Simulation summary

Mg3CrH7 [Cmcm, #63]; r2SCAN; site moments (Cr) 0.70 μB
C24H24Cu2N6O12 [P-1]; r2SCAN+rVV10; mean Bader basin volume (N) 10.0 Å³; mean Bader basin volume (H) 4.8 Å³; mean Bader basin volume (Cu) 10.0 Å³; mean Bader basin volume (C) 9.4 Å³; mean Bader basin volume (O) 15.4 Å³
CaAg2Al2 [P4/nmm, #129]; r2SCAN; width of hyperbolic range 0.00 eV; mean interband ε2 from 800 to 2500 nm 30
InBr2Cl [C2]; r2SCAN+rVV10; electron mass (at 8° from [101]) 0.39 m_e; electron mass (at 8° from [10−1]) 0.48 m_e; electron mass (along b) 0.53 m_e
Cs2K3IrO6 [C2/m, #12]; r2SCAN; mean electron mass 16.00 electron masses
Cs4Mn2PdF12 [I4_1/amd, #141]; r2SCAN+U; hole mass (in the ab plane) 42 m_e
CaPtAs2 [P2/m, #10]; r2SCAN; permittivity at 633 nm (ε1) 8.0; permittivity at 633 nm (ε2) 13
Na2NiF4 [Pbca, #61]; r2SCAN+U; nearest neighbours (Ni–F) 1.98 Å; nearest neighbours (Na–F) 2.21 Å
IrSn2 [Cmce]; r2SCAN; states at the Fermi level per eV per atom of its element (Ir 5d) 0.35; states at the Fermi level per eV per atom of its element (Sn 5s) 0.060; states at the Fermi level per eV per atom of its element (Sn 5p) 0.16
TiRhSi [P-62m, #189]; r2SCAN; unscreened plasma energy of free electrons 2.43 eV; least unscreened plasma energy over polarisations 1.86 eV; lowest plasmon 19.09 eV; sunlight absorbed by an opaque piece 45 %; daylight through a 10 nm film 22 %; width of hyperbolic range 0.00 eV
Ba2Pd4PtSb3 [P-4m2, #115]; r2SCAN; electrons per atom (filled shells, Ba 5p) 6.0; band centre from the Fermi level (filled shells, Ba 5p) -13.27 eV; electrons per atom (filled shells, Pd 4d) 9.4; band centre from the Fermi level (filled shells, Pd 4d) -3.06 eV; electrons per atom (filled shells, Pt 5d) 9.3; band centre from the Fermi level (filled shells, Pt 5d) -2.18 eV
BNH3F3 [Pbca, #61]; r2SCAN+rVV10; mean electron mass 0.62 electron masses
La2Ru2Ga2B [C2/m, #12]; r2SCAN; unscreened plasma energy of free electrons 2.95 eV; least unscreened plasma energy over polarisations 2.38 eV; lowest plasmon 13.42 eV; sunlight absorbed by an opaque piece 49 %; daylight through a 10 nm film 27 %; width of hyperbolic range 0.00 eV
La4Cu3Zn [Pmm2]; r2SCAN; energy of formation -0.19 eV per atom
C17H19Co [P2_1, #4]; r2SCAN+rVV10; electron density of states mass 9.6 m_e; effective density of conduction states at 300 K 7.5e+20 per cm³; distance to the next conduction band 0.00 eV; hole density of states mass 26 m_e; effective density of valence states at 300 K 3.3e+21 per cm³; distance to the next valence band 0.00 eV
NbNi7As2 [I4/mmm, #139]; r2SCAN; nearest neighbours (Ni–As) 2.34 Å; nearest neighbours (Nb–Ni) 2.57 Å; nearest neighbours (Ni–Ni) 2.57 Å
YCo2BP [I4mm, #107]; r2SCAN; resistivity times mean free path along worst axis 19.8 ×10⁻¹⁶ Ω m²
V4O5F7 [P1]; r2SCAN+U; elastic constant (C11) 79.2 GPa; elastic constant (C12) 16.9 GPa; elastic constant (C13) -3.1 GPa; elastic constant (C22) 129 GPa; elastic constant (C23) 20.1 GPa; elastic constant (C33) 66.8 GPa
ZrMnPt2 [I4/mmm, #139]; r2SCAN; net moment 0.00 μB per atom
HfZrO4 (hafnium zirconate) [P2_1, #4]; GW (G0W0@r2SCAN); computed band gap 6.09 eV
NH4CsCl2 [I4_1/amd, #141]; r2SCAN; field gradient Vzz (Cs) 5.72 ×10²¹ V/m²; field gradient's asymmetry (Cs) 0.00; quadrupole coupling size (Cs) 0.475 MHz; highest NQR line (Cs) 0.102 MHz; field gradient Vzz (N) -0.36 ×10²¹ V/m²; field gradient's asymmetry (N) 0.00
Au5Si2Te7 [C2, #5]; r2SCAN+rVV10; states at the Fermi level 0.32 per eV per atom
ThCuAsO [P4/nmm, #129]; r2SCAN; field gradient Vzz (Th) 14.2 ×10²¹ V/m²; field gradient's asymmetry (Th) 0.00; quadrupole coupling size (Th) 1067 MHz; highest NQR line (Th) 320 MHz; field gradient Vzz (Cu) 0.28 ×10²¹ V/m²; field gradient's asymmetry (Cu) 0.00
Zr4AgN2 [Cmcm, #63]; r2SCAN; mean Bader basin volume (Zr) 15.0 Å³; mean Bader basin volume (Ag) 25.9 Å³; mean Bader basin volume (N) 13.2 Å³